Relaxed structures from a DFT study of SiH2I2 adsorbed on Si-terminated MnP-type RhSi(011) (axes b < a < c) precovered with 8.8 Cl per nm²

They can include metastable forms and reference structures, such as a clean host or a free molecule. Learned potentials proposed many of the starting structures, and made any amorphous part.

A slab (Cl14H2I2Rh48Si49), relaxed in rev-vdW-DF2 with the first 48 atoms held:
115
Lattice="13.2151 0 0 -5.5688 11.9845 0 0 0 27.5" pbc="T T F"
Si 12.645 1.027 6
Si 5.431 1.414 6
Si 7.949 4.023 6
Si 0.735 4.41 6
Si 3.253 7.019 6
Si 9.255 7.406 6
Si -1.443 10.016 6
Si 4.559 10.403 6
Rh 10.353 0.718 6.726
Rh 1.421 2.201 6.726
Rh 5.657 3.714 6.726
Rh 9.94 5.197 6.726
Rh 0.961 6.71 6.726
Rh 5.244 8.194 6.726
Rh -3.735 9.707 6.726
Rh 0.548 11.19 6.726
Rh 3.475 0.243 6.992
Rh 7.711 1.756 6.992
Rh -1.221 3.239 6.992
Rh 3.015 4.752 6.992
Rh 7.298 6.235 6.992
Rh -1.681 7.748 6.992
Rh 2.602 9.231 6.992
Rh 6.838 10.744 6.992
Si 3.701 2.543 7.718
Si 9.702 2.93 7.718
Si -0.995 5.539 7.718
Si 5.006 5.926 7.718
Si 7.524 8.535 7.718
Si 0.31 8.922 7.718
Si 2.828 11.531 7.718
Si -4.386 11.918 7.718
Si 0.161 2.173 8.795
Si 6.162 2.559 8.795
Si 8.68 5.169 8.795
Si 1.466 5.556 8.795
Si 3.984 8.165 8.795
Si -3.23 8.552 8.795
Si -0.712 11.161 8.795
Si 5.289 11.548 8.795
Rh 6.848 0.35 9.521
Rh 11.084 1.863 9.521
Rh 2.152 3.346 9.521
Rh 6.388 4.859 9.521
Rh -2.544 6.343 9.521
Rh 1.692 7.856 9.521
Rh 5.975 9.339 9.521
Rh -3.004 10.852 9.521
Rh 4.246 1.415 9.733
Rh -0.95 8.931 9.712
Rh 8.447 2.936 9.783
Rh -0.458 4.4 9.792
Rh 3.752 5.929 9.789
Rh 8.047 7.381 9.755
Rh 3.362 10.398 9.797
Rh 7.571 11.925 9.802
Si 9.099 0.73 10.518
Si 1.965 1.069 10.483
Si 4.404 3.714 10.513
Si 10.479 4.077 10.514
Si -0.285 6.729 10.463
Si 5.781 7.067 10.506
Si 8.237 9.71 10.512
Si 1.07 10.052 10.509
Si 5.623 0.384 11.644
Si 11.637 0.821 11.613
Si 0.951 3.384 11.604
Si 6.929 3.789 11.593
Si 9.493 6.437 11.647
Si 2.251 6.787 11.593
Si 4.798 9.415 11.608
Si -2.422 9.799 11.701
Rh 3.311 0.152 12.19
Rh -1.689 7.571 12.16
Rh 7.619 1.575 12.282
Rh -1.356 3.115 12.326
Rh 2.924 4.567 12.297
Rh 7.176 6.096 12.265
Rh 2.491 9.066 12.303
Rh 6.769 10.587 12.345
Rh 8.816 8.61 12.438
Rh 0.693 1.149 12.495
Rh 5.002 2.624 12.495
Rh 9.188 4.137 12.454
Rh 0.313 5.609 12.467
Rh 4.53 7.139 12.488
Rh -0.144 10.128 12.462
Rh 4.133 11.616 12.5
Si 9.808 1.982 13.345
Si 5.113 4.956 13.35
Si -1.962 5.354 13.295
Si 0.395 7.93 13.304
Si 6.591 8.25 13.303
Si -4.125 10.925 13.287
Si 1.871 11.222 13.336
Si 2.786 2.19 13.35
Cl 6.372 1.921 14.384
Cl -0.461 2.143 14.402
Cl 1.665 4.968 14.382
Cl 8.017 5.105 14.358
Cl 3.332 8.1 14.39
Cl 5.536 10.981 14.416
Cl 0.176 8.109 15.347
Cl -3.881 10.677 15.329
Cl 9.691 2.01 15.405
Cl 2.81 2.126 15.417
Cl 4.993 4.969 15.409
Cl -2.052 5.452 15.353
Cl 6.771 8.137 15.357
Cl 1.954 11.11 15.399
H -0.93 11.576 16.077
Si -1.03 11.854 17.531
H 3.15 0.17 17.962
I 5.936 1.825 18.052
I -0.27 9.867 18.755

A slab (Cl14H2I2Rh48Si49), relaxed in rev-vdW-DF2 with the first 48 atoms held:
115
Lattice="13.2151 0 0 -5.5688 11.9845 0 0 0 27.5" pbc="T T F"
Si 12.645 1.027 6
Si 5.431 1.414 6
Si 7.949 4.023 6
Si 0.735 4.41 6
Si 3.253 7.019 6
Si 9.255 7.406 6
Si -1.443 10.016 6
Si 4.559 10.403 6
Rh 10.353 0.718 6.726
Rh 1.421 2.201 6.726
Rh 5.657 3.714 6.726
Rh 9.94 5.197 6.726
Rh 0.961 6.71 6.726
Rh 5.244 8.194 6.726
Rh -3.735 9.707 6.726
Rh 0.548 11.19 6.726
Rh 3.475 0.243 6.992
Rh 7.711 1.756 6.992
Rh -1.221 3.239 6.992
Rh 3.015 4.752 6.992
Rh 7.298 6.235 6.992
Rh -1.681 7.748 6.992
Rh 2.602 9.231 6.992
Rh 6.838 10.744 6.992
Si 3.701 2.543 7.718
Si 9.702 2.93 7.718
Si -0.995 5.539 7.718
Si 5.006 5.926 7.718
Si 7.524 8.535 7.718
Si 0.31 8.922 7.718
Si 2.828 11.531 7.718
Si -4.386 11.918 7.718
Si 0.161 2.173 8.795
Si 6.162 2.559 8.795
Si 8.68 5.169 8.795
Si 1.466 5.556 8.795
Si 3.984 8.165 8.795
Si -3.23 8.552 8.795
Si -0.712 11.161 8.795
Si 5.289 11.548 8.795
Rh 6.848 0.35 9.521
Rh 11.084 1.863 9.521
Rh 2.152 3.346 9.521
Rh 6.388 4.859 9.521
Rh -2.544 6.343 9.521
Rh 1.692 7.856 9.521
Rh 5.975 9.339 9.521
Rh -3.004 10.852 9.521
Rh 4.248 1.416 9.734
Rh -0.95 8.93 9.712
Rh 8.447 2.934 9.785
Rh -0.459 4.399 9.791
Rh 3.752 5.931 9.786
Rh 8.047 7.383 9.755
Rh 3.362 10.398 9.796
Rh 7.571 11.925 9.804
Si 9.099 0.728 10.523
Si 1.963 1.071 10.484
Si 4.404 3.717 10.506
Si 10.481 4.075 10.514
Si -0.283 6.726 10.467
Si 5.779 7.069 10.506
Si 8.235 9.711 10.514
Si 1.071 10.051 10.507
Si 5.626 0.38 11.644
Si 11.638 0.824 11.617
Si 0.952 3.386 11.605
Si 6.931 3.789 11.591
Si 9.494 6.439 11.645
Si 2.251 6.79 11.596
Si 4.799 9.42 11.609
Si -2.424 9.798 11.697
Rh 3.312 0.151 12.185
Rh -1.688 7.57 12.162
Rh 7.62 1.577 12.291
Rh -1.354 3.118 12.332
Rh 2.926 4.568 12.289
Rh 7.175 6.098 12.264
Rh 2.493 9.07 12.302
Rh 8.815 8.61 12.44
Rh 6.77 10.591 12.354
Rh 0.699 1.152 12.502
Rh 5.003 2.619 12.483
Rh 9.187 4.137 12.452
Rh 0.316 5.613 12.476
Rh 4.532 7.143 12.49
Rh -0.148 10.122 12.457
Rh 4.131 11.619 12.511
Si 9.812 1.984 13.346
Si 5.116 4.955 13.334
Si -1.964 5.357 13.289
Si 0.394 7.931 13.313
Si 6.591 8.251 13.305
Si -4.12 10.925 13.289
Si 1.865 11.221 13.338
Si 2.793 2.187 13.356
Cl 6.368 1.944 14.385
Cl -0.449 2.151 14.411
Cl 1.681 4.948 14.382
Cl 8.018 5.111 14.355
Cl 3.323 8.102 14.389
Cl 5.531 10.981 14.426
Cl -2.084 5.473 15.346
Cl -3.818 10.671 15.319
Cl 9.702 2.014 15.409
Cl 2.859 2.086 15.417
Cl 5.002 4.968 15.396
Cl 0.18 8.079 15.36
Cl 6.77 8.138 15.362
Cl 1.864 11.115 15.404
I 0.536 4.461 17.899
I 3.297 7.447 18.042
H 3.763 4.234 18.065
Si 2.759 5.139 18.682
H 2.777 5.057 20.164

A slab (Cl14H2I2Rh48Si49), relaxed in rev-vdW-DF2 with the first 48 atoms held:
115
Lattice="13.2151 0 0 -5.5688 11.9845 0 0 0 27.5" pbc="T T F"
Si 12.645 1.027 6
Si 5.431 1.414 6
Si 7.949 4.023 6
Si 0.735 4.41 6
Si 3.253 7.019 6
Si 9.255 7.406 6
Si -1.443 10.016 6
Si 4.559 10.403 6
Rh 10.353 0.718 6.726
Rh 1.421 2.201 6.726
Rh 5.657 3.714 6.726
Rh 9.94 5.197 6.726
Rh 0.961 6.71 6.726
Rh 5.244 8.194 6.726
Rh -3.735 9.707 6.726
Rh 0.548 11.19 6.726
Rh 3.475 0.243 6.992
Rh 7.711 1.756 6.992
Rh -1.221 3.239 6.992
Rh 3.015 4.752 6.992
Rh 7.298 6.235 6.992
Rh -1.681 7.748 6.992
Rh 2.602 9.231 6.992
Rh 6.838 10.744 6.992
Si 3.701 2.543 7.718
Si 9.702 2.93 7.718
Si -0.995 5.539 7.718
Si 5.006 5.926 7.718
Si 7.524 8.535 7.718
Si 0.31 8.922 7.718
Si 2.828 11.531 7.718
Si -4.386 11.918 7.718
Si 0.161 2.173 8.795
Si 6.162 2.559 8.795
Si 8.68 5.169 8.795
Si 1.466 5.556 8.795
Si 3.984 8.165 8.795
Si -3.23 8.552 8.795
Si -0.712 11.161 8.795
Si 5.289 11.548 8.795
Rh 6.848 0.35 9.521
Rh 11.084 1.863 9.521
Rh 2.152 3.346 9.521
Rh 6.388 4.859 9.521
Rh -2.544 6.343 9.521
Rh 1.692 7.856 9.521
Rh 5.975 9.339 9.521
Rh -3.004 10.852 9.521
Rh 4.242 1.415 9.795
Rh 8.451 2.924 9.804
Rh -0.466 4.399 9.801
Rh 3.753 5.94 9.802
Rh 8.058 7.405 9.787
Rh -0.941 8.929 9.796
Rh 3.361 10.396 9.775
Rh 7.566 11.92 9.853
Si 1.976 1.066 10.505
Si 4.396 3.736 10.505
Si 10.481 4.056 10.517
Si -0.29 6.719 10.513
Si 5.78 7.08 10.5
Si 8.217 9.715 10.526
Si 1.102 10.055 10.508
Si 9.128 0.705 10.576
Si 5.677 0.409 11.587
Si 11.62 0.816 11.596
Si 0.936 3.391 11.61
Si 6.939 3.805 11.59
Si 9.488 6.43 11.588
Si 2.238 6.818 11.608
Si 4.83 9.46 11.622
Si -2.433 9.802 11.583
Rh 3.382 0.109 12.309
Rh 7.629 1.6 12.345
Rh 2.914 4.582 12.305
Rh 7.18 6.1 12.282
Rh -1.756 7.594 12.314
Rh 2.512 9.124 12.315
Rh -1.374 3.09 12.379
Rh 0.723 1.131 12.499
Rh 5 2.624 12.468
Rh 9.217 4.189 12.479
Rh 0.298 5.615 12.495
Rh 4.516 7.144 12.462
Rh 8.836 8.639 12.496
Rh -0.154 10.132 12.48
Rh 6.799 10.613 12.535
Rh 4.153 11.659 12.745
Si 2.786 2.249 13.327
Si 5.111 4.969 13.322
Si 0.446 7.957 13.335
Si 6.592 8.215 13.31
Si 9.729 2.076 13.417
Si -1.936 5.277 13.351
Si -4.12 10.938 13.361
Si 1.842 11.241 13.403
H 6.788 10.512 14.211
H 4.081 10.819 14.212
Cl 6.335 1.995 14.399
Cl 1.648 4.909 14.406
Cl 8.033 5.168 14.384
Cl -3 7.959 14.403
Cl 3.415 8.156 14.411
Cl -1.302 11.118 14.389
Si 5.601 11.652 14.552
I -0.534 1.892 14.75
Cl 2.906 2.143 15.405
Cl 4.996 4.984 15.386
Cl -1.884 5.185 15.429
Cl 0.356 7.941 15.398
Cl 6.627 8.127 15.382
Cl 9.438 2.22 15.502
Cl -4.199 10.894 15.46
Cl 1.779 11.145 15.48
I 5.43 11.159 16.947

A slab (Cl14H2I2Rh48Si49), relaxed in rev-vdW-DF2 with the first 48 atoms held:
115
Lattice="13.2151 0 0 -5.5688 11.9845 0 0 0 27.5" pbc="T T F"
Si 12.645 1.027 6
Si 5.431 1.414 6
Si 7.949 4.023 6
Si 0.735 4.41 6
Si 3.253 7.019 6
Si 9.255 7.406 6
Si -1.443 10.016 6
Si 4.559 10.403 6
Rh 10.353 0.718 6.726
Rh 1.421 2.201 6.726
Rh 5.657 3.714 6.726
Rh 9.94 5.197 6.726
Rh 0.961 6.71 6.726
Rh 5.244 8.194 6.726
Rh -3.735 9.707 6.726
Rh 0.548 11.19 6.726
Rh 3.475 0.243 6.992
Rh 7.711 1.756 6.992
Rh -1.221 3.239 6.992
Rh 3.015 4.752 6.992
Rh 7.298 6.235 6.992
Rh -1.681 7.748 6.992
Rh 2.602 9.231 6.992
Rh 6.838 10.744 6.992
Si 3.701 2.543 7.718
Si 9.702 2.93 7.718
Si -0.995 5.539 7.718
Si 5.006 5.926 7.718
Si 7.524 8.535 7.718
Si 0.31 8.922 7.718
Si 2.828 11.531 7.718
Si -4.386 11.918 7.718
Si 0.161 2.173 8.795
Si 6.162 2.559 8.795
Si 8.68 5.169 8.795
Si 1.466 5.556 8.795
Si 3.984 8.165 8.795
Si -3.23 8.552 8.795
Si -0.712 11.161 8.795
Si 5.289 11.548 8.795
Rh 6.848 0.35 9.521
Rh 11.084 1.863 9.521
Rh 2.152 3.346 9.521
Rh 6.388 4.859 9.521
Rh -2.544 6.343 9.521
Rh 1.692 7.856 9.521
Rh 5.975 9.339 9.521
Rh -3.004 10.852 9.521
Rh 4.233 1.409 9.789
Rh 8.446 2.938 9.796
Rh -0.459 4.402 9.803
Rh 3.75 5.933 9.787
Rh 8.044 7.388 9.764
Rh -0.94 8.945 9.751
Rh 3.361 10.399 9.793
Rh 7.574 11.925 9.799
Si 9.094 0.735 10.511
Si 1.956 1.065 10.522
Si 4.398 3.727 10.513
Si 10.475 4.075 10.509
Si -0.294 6.735 10.476
Si 5.781 7.061 10.508
Si 8.219 9.706 10.522
Si 1.078 10.061 10.501
Si 5.65 0.403 11.597
Si 11.635 0.833 11.607
Si 0.959 3.395 11.607
Si 6.935 3.809 11.602
Si 9.474 6.464 11.627
Si 2.237 6.793 11.593
Si 4.774 9.406 11.592
Si -2.463 9.756 11.642
Rh -1.705 7.55 12.213
Rh 3.351 0.092 12.295
Rh 7.614 1.586 12.303
Rh -1.344 3.116 12.349
Rh 2.933 4.577 12.309
Rh 7.183 6.12 12.3
Rh 2.475 9.081 12.294
Rh 6.737 10.591 12.321
Rh 0.699 1.149 12.504
Rh 5.002 2.619 12.482
Rh 9.199 4.137 12.464
Rh 0.322 5.614 12.474
Rh 4.513 7.138 12.476
Rh 8.805 8.642 12.488
Rh -0.178 10.132 12.472
Rh 4.118 11.616 12.48
Si -1.968 5.354 13.187
Si 9.81 1.97 13.326
Si 2.774 2.238 13.343
Si 5.122 4.963 13.329
Si 0.399 7.959 13.317
Si 6.547 8.262 13.297
Si -4.259 10.928 13.338
Si 1.887 11.229 13.334
Cl 6.375 1.976 14.394
Cl -0.464 2.17 14.438
Cl 1.673 4.992 14.402
Cl 8.118 5.199 14.406
Cl 3.341 8.12 14.384
Cl 5.496 10.995 14.398
Cl -1.37 11.071 14.389
H -3.284 7.938 14.995
Cl 9.68 1.966 15.396
Cl 2.828 2.14 15.408
Cl 5.046 4.965 15.394
Cl 0.304 8.009 15.389
Cl 6.629 8.161 15.373
Cl -4.378 10.905 15.413
Cl 1.938 11.129 15.398
I -1.873 5.204 15.956
Si -3.26 7.298 16.346
H 8.677 6.778 16.874
I -2.217 8.7 18.04

A slab (Cl14Rh48Si48), relaxed in rev-vdW-DF2 with the first 48 atoms held:
110
Lattice="13.2151 0 0 -5.5688 11.9845 0 0 0 27.5" pbc="T T F"
Si 12.645 1.027 6
Si 5.431 1.414 6
Si 7.949 4.023 6
Si 0.735 4.41 6
Si 3.253 7.019 6
Si 9.255 7.406 6
Si -1.443 10.016 6
Si 4.559 10.403 6
Rh 10.353 0.718 6.726
Rh 1.421 2.201 6.726
Rh 5.657 3.714 6.726
Rh 9.94 5.197 6.726
Rh 0.961 6.71 6.726
Rh 5.244 8.194 6.726
Rh -3.735 9.707 6.726
Rh 0.548 11.19 6.726
Rh 3.475 0.243 6.992
Rh 7.711 1.756 6.992
Rh -1.221 3.239 6.992
Rh 3.015 4.752 6.992
Rh 7.298 6.235 6.992
Rh -1.681 7.748 6.992
Rh 2.602 9.231 6.992
Rh 6.838 10.744 6.992
Si 3.701 2.543 7.718
Si 9.702 2.93 7.718
Si -0.995 5.539 7.718
Si 5.006 5.926 7.718
Si 7.524 8.535 7.718
Si 0.31 8.922 7.718
Si 2.828 11.531 7.718
Si -4.386 11.918 7.718
Si 0.161 2.173 8.795
Si 6.162 2.559 8.795
Si 8.68 5.169 8.795
Si 1.466 5.556 8.795
Si 3.984 8.165 8.795
Si -3.23 8.552 8.795
Si -0.712 11.161 8.795
Si 5.289 11.548 8.795
Rh 6.848 0.35 9.521
Rh 11.084 1.863 9.521
Rh 2.152 3.346 9.521
Rh 6.388 4.859 9.521
Rh -2.544 6.343 9.521
Rh 1.692 7.856 9.521
Rh 5.975 9.339 9.521
Rh -3.004 10.852 9.521
Rh -0.448 4.413 9.734
Rh 7.569 11.926 9.712
Rh 4.235 1.409 9.798
Rh 8.444 2.936 9.803
Rh 3.751 5.931 9.785
Rh 8.061 7.396 9.791
Rh -0.944 8.927 9.789
Rh 3.352 10.378 9.755
Si 9.108 0.722 10.513
Si 1.944 1.062 10.508
Si 4.402 3.725 10.523
Si 10.483 4.066 10.482
Si -0.293 6.713 10.509
Si 5.784 7.072 10.514
Si 8.235 9.724 10.465
Si 1.084 10.064 10.507
Si 5.671 0.431 11.609
Si 0.93 3.377 11.644
Si 6.941 3.818 11.615
Si 9.471 6.38 11.604
Si 2.234 6.786 11.592
Si 4.798 9.433 11.646
Si -2.446 9.786 11.596
Si 11.664 0.807 11.696
Rh -1.384 3.146 12.182
Rh 6.83 10.564 12.162
Rh 3.365 0.08 12.308
Rh 2.923 4.574 12.29
Rh 7.165 6.111 12.327
Rh -1.771 7.563 12.294
Rh 2.48 9.093 12.266
Rh 7.642 1.601 12.352
Rh 4.119 11.606 12.438
Rh 0.724 1.133 12.455
Rh 5.003 2.629 12.508
Rh 9.217 4.146 12.499
Rh 0.306 5.617 12.486
Rh 4.493 7.133 12.454
Rh 8.835 8.605 12.469
Rh -0.165 10.138 12.489
Si 9.968 1.935 13.288
Si 2.736 2.235 13.336
Si 5.115 4.979 13.345
Si 0.417 7.953 13.344
Si 6.559 8.349 13.295
Si -4.304 10.926 13.31
Si 1.895 11.247 13.303
Si -1.904 5.178 13.358
Cl 6.404 1.992 14.422
Cl 1.675 4.949 14.385
Cl 8.065 5.139 14.403
Cl -3.028 7.945 14.381
Cl 3.33 8.113 14.357
Cl -1.363 11.099 14.394
Cl 10.272 1.681 15.316
Cl 2.73 2.134 15.4
Cl 5.004 5.005 15.406
Cl -1.842 5.081 15.416
Cl 0.301 7.97 15.404
Cl 6.471 8.434 15.354
Cl -4.515 11.075 15.357
Cl 2.083 11.139 15.358
